First-principles data

Formula	System	Functional	Remark	Result
melt-quenched amorphous InGaZnO4 (quench rate 270 K/ps)	Zn atom (bonded to 4 O; 3.81 Å from the defect) at interstitial H (charge -1; as H on metal; nearest metals Ga at 1.6 Å, Ga at 2.0 Å, In at 2.6 Å, Zn at 3.5 Å and Zn at 3.5 Å)	DFT (r2SCAN)	such values missed their lab check; a learned potential made the glass; usually not the lowest form at this charge	⁶⁷Zn quadrupole coupling constant (C_Q) -23.1 MHz; asymmetry parameter η of the electric field gradient tensor 0.60
amorphous In-Zn mixed oxide with a molar In-to-Zn ratio of 1:1	Zn atom (bonded to 4 O; 2.59 Å from the defect) at an O vacancy holding two H (charge 0; as two H on metals; the missing O was bonded to 4 In; nearest metals In at 2.1 Å, In at 2.2 Å, In at 2.2 Å, In at 2.3 Å and Zn at 3.5 Å)	LAK on r2SCAN geometries	such values missed their lab check; a learned potential made the glass	⁶⁷Zn quadrupole coupling constant (C_Q) 23.6 MHz
amorphous multicomponent oxide with In, Ga and Zn cations in a mole ratio of 1:1:4	Zn atom (bonded to 4 O at 1.92 to 2.09 Å), quenched, defect-free, sample ID 1	DFT (r2SCAN)	such values missed their lab check; a learned potential made the glass	⁶⁷Zn quadrupole coupling constant (C_Q) 20.1 MHz; asymmetry parameter η of the electric field gradient tensor 0.62
amorphous In-Ga-Zn oxide (In:Ga:Zn = 1:1:2)	Zn atom (bonded to 4 O; 2.91 Å from the defect) at interstitial H (charge -1; as H on metal; nearest metals Zn at 1.7 Å, Ga at 1.7 Å, Zn at 2.9 Å, Zn at 3.0 Å and In at 3.3 Å)	DFT (r2SCAN)	such values missed their lab check; a learned potential made the glass; usually not the lowest form at this charge; includes a lasting rearrangement of the glass; the sign means little, as η is near 1	⁶⁷Zn quadrupole coupling constant (C_Q) 21.1 MHz; asymmetry parameter η of the electric field gradient tensor 0.94
amorphous multicomponent oxide with In, Ga and Zn cations in a mole ratio of 5:1:6	Zn atom (bonded to 4 O; 2.14 Å from the defect) at an O vacancy (charge 0; the missing O was bonded to 1 In, 1 Ga and 2 Zn; nearest metals Ga at 1.5 Å, In at 2.0 Å, Zn at 2.1 Å, Zn at 2.8 Å and Zn at 2.9 Å)	LAK on r2SCAN geometries	such values missed their lab check; a learned potential made the glass; the sign means little, as η is near 1	⁶⁷Zn quadrupole coupling constant (C_Q) -20.3 MHz
amorphous Ga-Zn mixed oxide with a molar Ga-to-Zn ratio of 1:1	Zn atom (neighbours O at 1.92, 1.95 and 1.96 Å; H at 1.63 Å; nearest metal Zn at 2.99 Å; 1.63 Å from the defect) at an O vacancy holding two H (charge +2; as one H on metal and a hydroxyl; the missing O was bonded to 2 Ga and 1 Zn; nearest metals Ga at 1.7 Å, Ga at 2.1 Å, Zn at 2.2 Å, Zn at 3.3 Å and Zn at 3.5 Å)	DFT (r2SCAN)	such values missed their lab check; a learned potential made the glass	⁶⁷Zn quadrupole coupling constant (C_Q) 19.5 MHz; asymmetry parameter η of the electric field gradient tensor 0.69
amorphous In-Zn oxide (In:Zn = 1:3)	Zn atom (bonded to 4 O; 2.31 Å from the defect) at an O vacancy (charge +2; the missing O was bonded to 1 In and 3 Zn; nearest metals Zn at 2.0 Å, Zn at 2.3 Å, In at 2.6 Å, Zn at 2.7 Å and Zn at 3.3 Å)	LAK on r2SCAN geometries	such values missed their lab check; a learned potential made the glass	⁶⁷Zn quadrupole coupling constant (C_Q) 41.9 MHz
amorphous In-Ga-Zn oxide (In:Ga:Zn = 2:1:2)	Zn atom (bonded to 4 O; 3.46 Å from the defect) at interstitial H (charge -1; as H on metal; nearest metals Zn at 1.6 Å, In at 2.0 Å, Zn at 2.8 Å, Zn at 3.5 Å and Zn at 3.6 Å)	LAK on r2SCAN geometries	such values missed their lab check; a learned potential made the glass; usually not the lowest form at this charge	⁶⁷Zn quadrupole coupling constant (C_Q) 19.9 MHz
amorphous In-Zn mixed oxide with a molar In-to-Zn ratio of 1:5	Zn atom (bonded to 4 O; 3.77 Å from the defect) at an O vacancy (charge +2; the missing O was bonded to 4 Zn; nearest metals Zn at 2.1 Å, Zn at 2.5 Å, Zn at 2.6 Å, Zn at 2.7 Å and Zn at 3.7 Å)	DFT (r2SCAN)	such values missed their lab check; a learned potential made the glass; includes a lasting rearrangement of the glass	⁶⁷Zn quadrupole coupling constant (C_Q) 15.9 MHz; asymmetry parameter η of the electric field gradient tensor 0.82
amorphous In-Ga-Zn oxide (In:Ga:Zn = 2:2:1)	Zn atom (bonded to 4 O; 2.44 Å from the defect) at interstitial H (charge -1; as a hydroxyl; nearest metals Ga at 2.4 Å, Zn at 2.4 Å, Ga at 2.6 Å, In at 2.8 Å and Zn at 2.9 Å)	LAK on r2SCAN geometries	such values missed their lab check; a learned potential made the glass; it may ionize in a larger cell; metals trap two of the electrons, and in HSE06 such forms are almost never as stable as charge +1	⁶⁷Zn quadrupole coupling constant (C_Q) 18.6 MHz
amorphous In-Ga-Zn oxide (In:Ga:Zn = 1:3:2)	Zn atom (bonded to 4 O; 2.58 Å from the defect) at interstitial H (charge +1; as a hydroxyl; nearest metals Ga at 2.4 Å, Zn at 2.6 Å, In at 2.6 Å, Ga at 2.7 Å and Zn at 2.9 Å)	HSE06 on r2SCAN geometries	such values missed their lab check; a learned potential made the glass	⁶⁷Zn quadrupole coupling constant (C_Q) -25.9 MHz